DFT (PBEsol) run on ordered Cd0.6Zn0.4S0.2Se0.8 (space group R3m, rhombohedral) finished: frequency of the lowest Γ-point optical mode (negative values denote imaginary frequencies) = 25.75 cm-1
PET-OMat-S (machine-learned potential) run on Nb4 Ru1 V1 (space group P4/mmm, tetragonal) finished: frequency of the lowest Γ-point optical mode (negative values denote imaginary frequencies) = 75.87 cm-1
MACE-MPA-0 (machine-learned potential) run on Nb6WPd (space group I4/mmm) finished: frequency of the lowest Γ-point optical mode (negative values denote imaginary frequencies) = 110.2 cm-1
DFT (PBEsol) run on Mg2Ir3Zn6 (space group C2/m) finished: frequency of the lowest Γ-point optical mode (negative values denote imaginary frequencies) = 57.47 cm-1
MACE-MPA-0 (machine-learned potential) run on Fe6 Ge6 Mn1 (space group P6/mmm, hexagonal) finished: frequency of the lowest Γ-point optical mode (negative values denote imaginary frequencies) = 51.58 cm-1
PET-OMat-S (machine-learned potential) run on Ti4MnSe8 (space group F-43m) finished: frequency of the lowest Γ-point optical mode (negative values denote imaginary frequencies) = 71.63 cm-1
Stillinger-Weber (force field) run on ordered Hg0.4Zn0.6Te (space group Cm, monoclinic) finished: frequency of the lowest Γ-point optical mode (negative values denote imaginary frequencies) = 41.76 cm-1
DFT (r2SCAN) run on As1 Sc5 Se4 (space group Immm, orthorhombic) finished: frequency of the lowest Γ-point optical mode (negative values denote imaginary frequencies) = 77.39 cm-1
Stillinger-Weber (force field) run on Cd3Hg2Se2Te3 (space group Cm) finished: frequency of the lowest Γ-point optical mode (negative values denote imaginary frequencies) = 52.00 cm-1
DFT (PBEsol) run on Ag3 Au1 La3 (space group Imm2, orthorhombic) finished: frequency of the lowest Γ-point optical mode (negative values denote imaginary frequencies) = 34.09 cm-1
PET-OMAD-S (machine-learned potential) run on Ge4 Mo1 Ru1 (space group P21/m, monoclinic) finished: frequency of the lowest Γ-point optical mode (negative values denote imaginary frequencies) = 54.42 cm-1
DFT (PBEsol) run on LaHfSbO6 (space group P312) finished: frequency of the lowest Γ-point optical mode (negative values denote imaginary frequencies) = 95.85 cm-1, ⟨ε∞⟩ = 4.131, orientationally averaged refractive index in the long-wavelength limit = 2.033, signed birefringence (nε − nω) = -0.136
PET-OMat-S (machine-learned potential) run on Pd2Au2AgCu2 (space group C2/m) finished: frequency of the lowest Γ-point optical mode (negative values denote imaginary frequencies) = 69.17 cm-1
PET-OMat-S (machine-learned potential) run on Cu1 Rh1 Ti1 (space group I4mm, tetragonal) finished: frequency of the lowest Γ-point optical mode (negative values denote imaginary frequencies) = 161.0 cm-1
DFT (PBEsol) run on MgAl2GeO6 (space group C2/c) finished: frequency of the lowest Γ-point optical mode (negative values denote imaginary frequencies) = 91.60 cm-1
DFT (PBEsol) run on Fr2NaAlCl6 (space group Fm-3m) finished: frequency of the lowest Γ-point optical mode (negative values denote imaginary frequencies) = 42.53 cm-1
DFT (PBEsol) run on Zr3Ti2N5 (space group Immm) finished: frequency of the lowest Γ-point optical mode (negative values denote imaginary frequencies) = 151.3 cm-1
EAM (force field) run on Ag1 Cu2 Mg1 (space group I-4m2, tetragonal) finished: frequency of the lowest Γ-point optical mode (negative values denote imaginary frequencies) = 103.9 cm-1
DFT (PBEsol) run on Fe4 Ni5 (space group Immm, orthorhombic) finished: frequency of the lowest Γ-point optical mode (negative values denote imaginary frequencies) = -59.51 cm-1
SevenNet-l3i5 (machine-learned potential) run on ordered Mg0.4Zn0.6S0.4Te0.6 (space group R3m, rhombohedral) finished: frequency of the lowest Γ-point optical mode (negative values denote imaginary frequencies) = 28.66 cm-1
PET-OMat-S+D3(BJ) (machine-learned potential) run on ordered ZrS1.5Se0.5 (space group C2/m, monoclinic) finished: frequency of the lowest Γ-point optical mode (negative values denote imaginary frequencies) = 47.99 cm-1
DFT (PBEsol) run on YCuBi2 (space group P4/nmm) finished: frequency of the lowest Γ-point optical mode (negative values denote imaginary frequencies) = 24.29 cm-1
SevenNet-0 (machine-learned potential) run on Co1 Ge4 La2 Pt1 (space group Amm2, orthorhombic) finished: frequency of the lowest Γ-point optical mode (negative values denote imaginary frequencies) = 44.83 cm-1
DFT (PBEsol) run on Hf2 N1 Ti1 (space group Immm, orthorhombic) finished: frequency of the lowest Γ-point optical mode (negative values denote imaginary frequencies) = 131.3 cm-1
EAM (force field) run on FePtPdNi (space group I-4m2) finished: frequency of the lowest Γ-point optical mode (negative values denote imaginary frequencies) = 111.4 cm-1
MACE-MPA-0+D3(BJ) (machine-learned potential) run on SrSnTeO6 (space group P312) finished: frequency of the lowest Γ-point optical mode (negative values denote imaginary frequencies) = 122.6 cm-1
DFT (PBEsol) run on Al3 Ga2 In1 P6 (space group C2, monoclinic) finished: frequency of the lowest Γ-point optical mode (negative values denote imaginary frequencies) = 83.45 cm-1
DFT (PBEsol) run on Mo1 Nb2 W8 (space group C2/m, monoclinic) finished: frequency of the lowest Γ-point optical mode (negative values denote imaginary frequencies) = 108.5 cm-1
EAM (force field) run on Co2 Ni2 Pt1 (space group I4/mmm, tetragonal) finished: frequency of the lowest Γ-point optical mode (negative values denote imaginary frequencies) = 87.69 cm-1
DFT (PBEsol) run on Ag1 B1 O4 Zn2 (space group I-42m, tetragonal) finished: frequency of the lowest Γ-point optical mode (negative values denote imaginary frequencies) = 75.55 cm-1
DFT (PBEsol) run on Au1 H2 Li1 (space group R-3m, rhombohedral) finished: frequency of the lowest Γ-point optical mode (negative values denote imaginary frequencies) = 238.7 cm-1
DFT (PBEsol) run on Ir7Rh2 (space group P-31m) finished: frequency of the lowest Γ-point optical mode (negative values denote imaginary frequencies) = 101.6 cm-1